formula; functional; remark; result
Fd-3m Si(110) on F-43m SiGe(110); r2SCAN+rVV10; -; "separation work 3.38 J/m2; shortest film–substrate distance 2.36 Å; interface dipole 0.0408 eV"
orthorhombic titanium monosilicide (110) on tetragonal TiGa3(101); r2SCAN+rVV10; -; "separation work 2.90 J/m2; shortest film–substrate distance 2.42 Å; junction contact potential -0.454 eV"
fcc platinum(111) on η′-Cu6Sn5(100); r2SCAN+rVV10; -; "separation work 3.15 J/m2; shortest film–substrate distance 2.53 Å; junction contact potential 1.22 eV"
cubic TiRu(100) on antiperovskite Ti3InN(100); r2SCAN+rVV10; -; "separation work 6.13 J/m2; shortest film–substrate distance 2.07 Å; junction contact potential 0.337 eV"
monoclinic Ag2ZnSiO4(010) on orthorhombic germanium monosulfide (001); r2SCAN+rVV10; -; "separation work 0.736 J/m2; shortest film–substrate distance 1.84 Å; interface dipole 0.0205 eV"
hexagonal Nb4AlC3(0001) on cubic strontium chloride (111); r2SCAN+rVV10; this method failed a lab check: work of separation; separation work 0.961 J/m2
CsCl-type PrCd(100) on fcc copper(100), lattice match 2; r2SCAN+rVV10; -; "separation work 2.52 J/m2; shortest film–substrate distance 2.70 Å; junction contact potential -1.58 eV"
tetragonal BaZrN2(001) on tetragonal zirconia(001); r2SCAN+rVV10; -; "separation work 0.561 J/m2; shortest film–substrate distance 2.81 Å; interface dipole -1.86 eV"
2L-MnPS4; r2SCAN+rVV10; this method failed a lab check: work of separation; interfacial work of separation 0.251 J/m2
hexagonal magnesium(0001) on orthorhombic magnesium silicon nitride (100); r2SCAN+rVV10; this method failed a lab check: work of separation; separation work 1.45 J/m2
hexagonal Nb5N6(10-10) on fcc copper(100), lattice match 3; r2SCAN+rVV10; -; "separation work 3.41 J/m2; shortest film–substrate distance 2.04 Å; junction contact potential -1.05 eV"
trigonal silicon nitride (10-10) on tetragonal barium titanate (110); r2SCAN+rVV10; -; "separation work 2.90 J/m2; shortest film–substrate distance 1.66 Å; interface dipole 4.70 eV"
rhombohedral SrSn2As2(0001) on indium monoselenide (0001) [P6_3/mmc]; r2SCAN+rVV10; this method failed a lab check: work of separation; separation work 0.296 J/m2
MoSi2-type TaNi2(001) on tin selenide (010) [Cmcm]; r2SCAN+rVV10; this method failed a lab check: work of separation; separation work 1.49 J/m2
cubic silver chloride (111) on cubic gallium arsenide (111)B, lattice match 3; r2SCAN+rVV10; -; "separation work 0.911 J/m2; shortest film–substrate distance 2.33 Å; interface dipole 0.476 eV"
tetragonal Si3Ge(112) [diamond structure (110)] on cubic gallium nitride (110); r2SCAN+rVV10; -; "separation work 2.64 J/m2; shortest film–substrate distance 1.78 Å; interface dipole 0.716 eV"
CrB-type tantalum monoboride (010) on cubic TbHg(110); r2SCAN+rVV10; -; "separation work 3.61 J/m2; shortest film–substrate distance 2.95 Å; junction contact potential 0.924 eV"
half-Heusler niobium iron antimonide (110) on orthorhombic scandium(III) sulfide (001); r2SCAN+rVV10; -; "separation work 1.23 J/m2; shortest film–substrate distance 2.30 Å; interface dipole -0.279 eV"
hexagonal carbon(0001) on cubic niobium monoxide (100); r2SCAN+rVV10; -; "separation work 1.51 J/m2; shortest film–substrate distance 2.39 Å; junction contact potential 0.924 eV"
hexagonal magnesium(0001) on hexagonal scandium diboride (0001); r2SCAN+rVV10; -; "separation work 4.46 J/m2; shortest film–substrate distance 2.45 Å; junction contact potential -1.83 eV"
tetragonal zirconium silicon selenide (001) on NaCl-type thorium monoselenide (100); r2SCAN+rVV10; -; "separation work 0.949 J/m2; shortest film–substrate distance 3.04 Å; junction contact potential 2.36 eV"
fcc lead(111) on rhombohedral Bi4Se3(0001); r2SCAN+rVV10; -; "separation work 0.552 J/m2; shortest film–substrate distance 3.32 Å; junction contact potential -0.733 eV"
I4/mcm TiSb2(110) on Pm-3m NiAl(110); r2SCAN+rVV10; -; "separation work 2.07 J/m2; shortest film–substrate distance 2.40 Å; junction contact potential -0.293 eV"
perovskite SrBiO3(010) on cubic indium phosphide (110); r2SCAN+rVV10; -; "separation work 1.92 J/m2; shortest film–substrate distance 1.61 Å; interface dipole -0.602 eV"